Computed values

MgO(111) hydroxylated to 13.1 bridging OH per nm², reaction O-H* + MoO2Cl2 → O-MoO2Cl* + HCl (first ligand exchange), A = 0.91 nm² per surface cell by r²SCAN+rVV10 → ZPE correction to the activation barrier, relative to the adsorbed state -0.11 eV, zero-point vibrational energy (ZPVE) correction to the TS energy, relative to the separated reactants -0.05 eV, ZPE correction to the adsorption energy of the unreacted adsorbed state 0.05 eV, change in the reaction energy on including ZPE, for separated reactants going to separated products -0.10 eV
breaking of the Si–O bond by an aqueous F⁻ ion in a Si(NH$_2$)$_3$-OSiH$_3$ cluster representing silicon oxynitride, 3 additional explicit H₂O, etchant at 1 mol L⁻¹, associative reaction path by PBE0-D3(BJ)/SMD//B3LYP-D4 (remark: this method missed its lab check) → ΔG‡ at 25 °C (maximum rise in G from the reactants or any prior minimum) 69.2 kJ mol⁻¹, log10 of the reaction rate per bond in 1/s from the Eyring equation at 25 °C with 1 M etchant 0.7
reaction PFCl$_2$(g) + e⁻ → PCl$_2$⁺(g) + F(g) + 2e⁻ by ωB97M-V//ωB97X-D3(BJ) (remark: not checked against measurements) → thermodynamic energy threshold E$_{thr}$ at 0 K 13.55 eV
loss of one H atom from adsorbed MoO(OH)Cl$_2$ to the surface, forming MoO$_2$Cl$_2$* and H*, on Si-terminated Mo$_3$Si(110) by r²SCAN+rVV10//rev-vdW-DF2 (remark: the same calculation in rev-vdW-DF2 missed its lab check) → activation energy from the adsorbed reactant 1.34 eV
CH$_2$C* -> CHC* + H* on PtSi(011) with Si termination, in the b < a < c setting by harmonic transition-state theory on r²SCAN+rVV10//rev-vdW-DF2 (remark: the same calculation in rev-vdW-DF2 missed its lab check on barriers) → lg(k$_{rev}$/s⁻¹) at 300 °C, site-normalised, unit coverages 3.0
ZrO$_2$, polar orthorhombic phase (Pca21), film orientation (101), biaxial strain ε = +2% by DFT (PBEsol) (remark: not checked against measurements) → ⟨ε^S⟩, static relative permittivity 29.3, static dielectric constant normal to the film at fixed strain 26.5, one third of the trace of the optical dielectric tensor 5.52, clamped static relative permittivity along a (long axis) 23.5, clamped static relative permittivity along b 33.6, low-frequency dielectric constant along [001], the polar axis, at constant strain 30.9
zincblende SiC, Br at the C position (BrC), net charge +3 per defect, number density 1 x 10^20/cm^3, scattering by free charge carriers excluded by r²SCAN + T-matrix and Boltzmann transport (remark: this method missed its lab check on dopants that give free carriers; the defect's scattering is probably a little low; may not be converged in the phonon mesh) → κ$_L$ reduction at 300 K 60 %, 1/κ$_{defective}$ − 1/κ$_{pristine}$ at 300 K 2.9 m K/kW
gas-phase dissociative electron attachment e⁻ + InMe2(vinyl) → InMe(vinyl)⁻ + CH3 by CCSD(T)//ωB97X-D3(BJ) (remark: not checked against measurements) → thermodynamic energy threshold E$_{thr}$ at 0 K 1.27 eV
diamond-cubic Ge (space group Fd$\bar{3}$m, cubic), interstitial Ge (Ge$_{i}$), at the measured lattice, charge +1, spin 1/2, about Cs symmetry, nucleus: Ge with 5 Ge at 2.41 to 2.82 Å, 5.13 Å from the atom with the most spin by HSE06 hybrid DFT (remark: this charge is never the stable one) → N↑ − N↓ in the atom's Voronoi cell 0.041 electrons, s-projected spin magnetization within the atom's PAW sphere 0.005 electrons, local p-channel spin population (PAW-sphere projection) 0.015 electrons, N$_d$↑ − N$_d$↓ in the atom's PAW sphere 0.003 electrons
loss of OH from SiF$_3$(OH) to give SiF$_3$ in the gas phase by ωB97M-V//ωB97X-D3(BJ) (remark: not checked against measurements) → energy required to break the bond at T = 0 K 5.96 eV
gadolinium-doped Hf$_{0.5}$Zr$_{0.5}$O$_2$ in the polar Pca2_1 phase, Gd on 6.25% of cation sites with compensating V_O on 1.56% of O sites, film orientation (111), biaxial strain -1%, one Hf$_{15}$Zr$_{15}$Gd$_2$O$_{63}$ SQS, switching path: uniform, via tetragonal by r²SCAN+rVV10 (remark: this method missed its lab check; the tetragonal structure is distorted; real films switch at far lower fields) → intrinsic coercive field from the maximum slope of the switching path, forward 10.3 MV/cm, intrinsic coercive field from max. dE/dP along the path, backward switching 8.3 MV/cm
β-Si$_3$N$_4$, interstitial Ti (Ti$_{i}$) by HSE06 hybrid DFT (remark: a lower state may be missing; this method missed its lab check on levels) → zero-phonon transition energy for electron capture by the q = +2 defect 2.98 eV, relaxation energy for electron capture in charge state +2 0.51 eV, average phonon energy for electron capture in charge state +2 93 meV, lower limit of the Huang-Rhys parameter for electron capture at q = +2 5.5, classical barrier for nonradiative electron capture in the +2 charge state 2.95 eV, vertical emission energy for radiative electron capture by the +2 state 2.46 eV
originally adsorbate-free NiSi(010) (space group setting Pnma, shortest cell edge b) after an uptake of 14.2 F atoms/nm², reaction HF(g) → F(surface) + 1/2 H2(g), surface area of 1.13 nm² per cell by r²SCAN+rVV10 (remark: not checked against measurements; a rebuilt layer, which a real surface needn't reach; the starting surface has a lower form) → integral reaction energy at this coverage, averaged from zero coverage -1.43 eV
reaction Ru(EtCp)(dmpd)* + O* → Ru(cyclo[C(CH2CH2)CHCHCHCH])(dmpd)* + OH* on Ru(10-11), dmpd: 2,4-dimethylpentadienyl by rev-vdW-DF2 (remark: this method missed its lab check) → activation energy E$_a$ (reference: reactants adsorbed separately) 1.50 eV
Cl-covered TiN(100) at a coverage of 8.4 Cl atoms/nm², starting from the clean surface, reaction Cl(g) → Cl(surface), surface area of 0.71 nm² per cell by RPBE//r²SCAN+rVV10 (remark: not checked against measurements) → integral reaction energy at this coverage, averaged from zero coverage -2.92 eV
the gas-phase ion-pair formation e⁻ + Mo(CO)5(PH3) → Mo(CO)4(PH3)⁻ + CO⁺ + e⁻ by r²SCAN-D4//ωB97X-D3(BJ) (remark: not checked against measurements) → thermodynamic energy threshold E$_{thr}$ at 0 K 13.89 eV
tetragonal Lu1 Sn2 Zn1 (space group P4/nmm, tetragonal), DFT-r2SCAN optimised crystal structure by HSE06 hybrid DFT → (ρ₀λ)_a, constant mean free path 12.5 ×10⁻¹⁶ Ω m², resistivity–mean free path product for transport along c, constant-λ approximation 20.3 ×10⁻¹⁶ Ω m², ρλ (constant λ, from direction-averaged σ) 14.3 ×10⁻¹⁶ Ω m²
ZrNiBi (space group F-43m) by RPBE → cell length a 6.341 Å
freestanding (111)-oriented HfO$_2$ thin film 5 cation layers thick, cut from the ferroelectric orthorhombic Pca2_1 phase, P along c, 1 F⁻ added to the P+ surface and 1 H⁺ to the P− surface per 45 Å² by one-shot HSE06 on r²SCAN+rVV10 orbitals and geometries (remark: not checked against measurements) → surface energy σ (mean of both faces, relative to the crystal and free HF at 0 K) 0.9 J m⁻², E − E$_{ref}$ (ref.: bulk monoclinic P21/c with isolated HF at 0 K) 315.9 meV per cation, parent bulk phase energy with the monoclinic (P21/c) bulk set to zero 71.9 meV per cation, formation energy per pair of surface charges from the clean film and HF (negative when energetically favoured) -2.726 eV
zincblende SiGe (space group F$\bar{4}$3m, cubic), Ca$_{i}$ diffusion, an ordered alloy, path: the lowest for long-range travel, charge +2 by DFT (PBEsol) (remark: not checked against measurements) → lowest principal value of the elastic dipole difference, saddle point minus orientation-averaged ground state (positive = expansive) -7.7 eV, intermediate principal value of the saddle-point elastic dipole tensor relative to the orientation-averaged ground state (positive = expansive) 7.3 eV, maximum eigenvalue of the elastic dipole difference P$_{saddle}$ − ⟨P$_{gs}$⟩, with ⟨ ⟩ the average over orientations (positive = expansive) 7.3 eV
gas-phase ion-pair dissociation e⁻ + Si$_2$H$_3$ → SiH$_2$Si⁺ + H⁻ + e⁻, parent molecule: disilenyl radical by PBE0-D3(BJ)//ωB97X-D3(BJ) (remark: not checked against measurements) → thermodynamic energy threshold E$_{thr}$ at 0 K 9.99 eV
amorphous SiO2 with 4.1 OH per nm², MoF6 adsorbed on a full inhibitor layer of acetic acid (bound by AcOH + OH* → C2H3O2* + H2O; 3.4 per nm²), 1.45 nm² cell, gas at 10 Pa by transition-state theory on rev-vdW-DF2//r²SCAN+rVV10 (remark: not checked against measurements; one patch of a glass that a learned potential made; the slab has a lower form; with estimated vibrations) → log10 θ$_{mol}$,eq (fractional, non-reactive) at 400 °C -13.1
rock-salt AlN doped with 4.17 at.% Lu (cation basis), zero external stress, random alloy modelled by one Al$_{46}$Lu$_2$N$_{48}$ SQS by r²SCAN+rVV10 → V/N$_{cation}$ 16.91 Å^3
amorphous Al2O3 with 7.2 OH per nm², reaction O-H* + Ru(dmbd)(CO)3 → O-Ru(CO)3(dmbd·H)* (Ru(dmbd)(CO)3 = tricarbonyl(2,3-dimethylbutadiene)ruthenium), 1.11 nm² cell, gas at 10 Pa by transition-state theory on optB88-vdW//r²SCAN+rVV10 (remark: r2SCAN+rVV10 missed its lab check on sticking probabilities; a lower path may exist; one patch of a glass that a learned potential made; the product can fall back, so it assumes a further step that takes 1 s; the slab has a lower form; with estimated vibrations) → log₁₀ of the net reaction rate per surface site (s⁻¹) at 150 °C, side reactions ignored -8.9, log₁₀ of the net reaction rate per surface site (s⁻¹) at 250 °C, side reactions ignored -10.0, log₁₀ of the net reaction rate per surface site (s⁻¹) at 350 °C, side reactions ignored -10.7, log₁₀ of the net reaction rate per surface site (s⁻¹) at 450 °C, side reactions ignored -11.3
freestanding (100)-oriented HfO$_2$ thin film 6 cation layers thick, cut from the ferroelectric orthorhombic Pca2_1 phase, polar axis c, 1×2 cell, bare, doped with 1 La for Hf and 1 interstitial H per 51 Å² cell, dopants in the middle layers by r²SCAN+rVV10 (remark: not checked against measurements; the doped film is only metastable; the k-mesh can miss a band edge) → ionization energy of the surface with the higher vacuum level 7.67 eV, ionisation energy I measured to the lower of the slab's two vacuum levels 7.54 eV, electron affinity (EA) at the higher-vacuum-level face 3.36 eV, electron affinity E$_{ea}$ of the termination with the lower vacuum energy 3.23 eV, computed energy band gap (counting any surface states) 4.3 eV
Si vacancy near the interface of HfO2/SiO2 on Si0.75Ge0.25(001) strained to Si, 7.3 Å into the Si0.75Ge0.25 from interface 1, the upper (001) face of Si0.75Ge0.25 against SiO2, at a site bonded to 2 Ge + 2 Si by HSE06 hybrid DFT (remark: one site in one model) → integrated spin density in charge state +2 0.00 Bohr magnetons, d$_{min}$(Ge–Ge) across the vacancy, q = +2 3.36 Å
[Pb(C$_6$H$_5$N$_3$)(H$_2$O)$_4$]²⁺(aq), roughly square pyramidal, singlet, ligand bound by 1 ring N, protonated at ring N; ligand, in any protonation state: benzotriazole by ωB97M-V/SMD//B3LYP-D4 with 12 explicit outer waters → summed IAO partial charge of the outer waters 0.37 e
one W atom on free-standing monolayer 1H-WS2 with one S vacancy in the upper face by HSE06+rVV10 on r²SCAN+rVV10 geometries (remark: the same calculation in r2SCAN+rVV10 missed its lab check) → maximum binding energy over all sites, relative to the free atom (positive = bound) 4.70 eV, saddle-point energy for passing through, measured from the free-atom limit -0.62 eV, energy at the global minimum site vs. adatom on the pristine sheet -3.34 eV, E$_{TS}$ for penetration vs. adatom on the pristine sheet 0.74 eV
amorphous ternary oxide containing indium and zinc in a mole ratio of 1 to 3, In atom (bonded to 5 O at 2.12 to 2.20 Å), sample 3, generated by quenching, no defect introduced by r2SCAN meta-GGA (remark: such values missed their lab check, which had only other elements; a learned potential made the glass) → ¹¹⁵In NMR quadrupolar coupling parameter C_Q -107 MHz, η (EFG) 0.63
CH$_3$N(CH$_3$)CH$_2$CHN(CH$_2$)CH$_3$ on the Si-terminated (111) surface of NiSi$_2$ by rev-vdW-DF2 → Bader charge on the adsorbate (net) -1.02 e, ΔΦ (after minus before adsorption) at one adsorbate per 1.15 nm² -0.90 eV, upper end of the adsorbate's harmonic vibrational spectrum 3013 1/cm
amorphous In-Ga-Zn oxide (In:Ga:Zn = 1:1:4), O atom (bonded to 1 In, 1 Ga and 2 Zn; 2.77 Å from the defect) at interstitial H (charge -1; as H on metal; nearest metals Zn at 1.6 Å, Zn at 1.8 Å, In at 2.9 Å, Zn at 3.0 Å and In at 3.3 Å) by LAK on r²SCAN geometries (remark: such values missed their lab check; a learned potential made the glass; usually not the lowest form at this charge) → ¹⁷O quadrupole coupling C_Q (eQV_zz/h) -2.52 MHz
tetragonal La1 Ni2 Sn2 (space group P4/nmm, tetragonal), DFT-r2SCAN optimised crystal structure by LAK → (ρ₀λ)_a, constant mean free path 11.8 ×10⁻¹⁶ Ω m², resistivity–mean free path product for transport along c, constant-λ approximation 17.2 ×10⁻¹⁶ Ω m², ρλ (constant λ, from direction-averaged σ) 13.2 ×10⁻¹⁶ Ω m²